DFT results

According to revTPSS, neutral interstitial gallium (Ga_i) in monoclinic InGaN2 (space group Cm) (relative to the pure elements, supercell of 36 atoms) (remark: doubtful: it includes the strain energy of another functional's geometry) has an E_form of 5.29 eV. According to PBE, a neutral vacant nitrogen site (Va_N) (site 8 of 16) in triclinic Si2GeN4 (space group P1) (relative to the pure elements, supercell of 28 atoms) has an E_form of 4.15 eV. According to PBE, a neutral vacant silicon site (Va_Si) (next to 5 Si and 5 Ti) in monoclinic Ti2GeSi3 (space group C2) (relative to the pure elements, supercell of 36 atoms) has an E_form of 2.38 eV. According to PBE+D3(BJ), a neutral tellurium-on-indium antisite (Te_In) (next to 1 In, 2 Se and 1 Te) in trigonal In2Ga2S2TeSe (space group P31m) (relative to the pure elements, supercell of 24 atoms) has an E_form of 1.99 eV.